DFT results

## CsLa2CuSe4 (Cmcm)
r2SCAN+rVV10 results
ρ: 5.48 g cm⁻³
energy relative to competing phases: -13 meV per atom
cohesive energy (E<sub>coh</sub>): 4.86 eV/atom

## tetragonal ThCo<sub>2</sub>Si<sub>2</sub> (I4/mmm)
DFT (r2SCAN) results
ρ: 8.63 g cm⁻³
energy relative to competing phases: -115 meV per atom
cohesive energy (E<sub>coh</sub>): 5.67 eV/atom
D(E<sub>F</sub>): 0.52 per eV per atom

## RbCr2SbO6 (Cmcm)
r2SCAN+U results
ρ: 4.23 g cm⁻³
energy relative to competing phases: -10 meV per atom

## monoclinic LaCo<sub>6</sub> (C2/m)
DFT (PBE) results
ρ: 7.55 g cm⁻³
energy relative to competing phases: 126 meV per atom
cohesive energy (E<sub>coh</sub>): 4.83 eV/atom
D(E<sub>F</sub>): 0.76 per eV per atom

## norsethite BaMg(CO<sub>3</sub>)<sub>2</sub> (R-3c), spin-restricted
DFT (r2SCAN) results
ρ: 3.83 g cm⁻³
cohesive energy (E<sub>coh</sub>): 5.93 eV/atom
expt.: BaMg(CO3)2 (norsethite): density = 3.84 g/cm³

## rhombohedral perovskite CsGeBr<sub>3</sub>
DFT (r2SCAN) results
ρ: 4.03 g cm⁻³
cohesive energy (E<sub>coh</sub>): 2.95 eV/atom

## orthorhombic CoCrO(PO<sub>4</sub>) (Pnma)
r2SCAN+U results
ρ: 4.30 g cm⁻³
energy relative to competing phases: 7 meV per atom

## orthorhombic USiB (Imma), spin-restricted
DFT (r2SCAN) results
ρ: 11.20 g cm⁻³
cohesive energy (E<sub>coh</sub>): 5.72 eV/atom
D(E<sub>F</sub>): 1.273 per eV per atom

## tetragonal Ti<sub>2</sub>Co (I4/mcm)
DFT (PBE) results
ρ: 5.74 g cm⁻³
energy relative to competing phases: 24 meV per atom
cohesive energy (E<sub>coh</sub>): 5.46 eV/atom
D(E<sub>F</sub>): 1.37 per eV per atom

## tetragonal BiF<sub>5</sub> (P4bm)
r2SCAN+D4 results
ρ: 5.46 g cm⁻³
energy relative to competing phases: 254 meV per atom
expt.: BiF5 (I4/m): density = 5.55 g/cm³ (298 K)

## orthorhombic BaCo<sub>2</sub>S<sub>3</sub> (Cmcm)
DFT (r2SCAN) results
ρ: 4.40 g cm⁻³
cohesive energy (E<sub>coh</sub>): 4.49 eV/atom

## rhombohedral SeBr (R-3)
r2SCAN+D4 results
ρ: 3.48 g cm⁻³
energy relative to competing phases: 117 meV per atom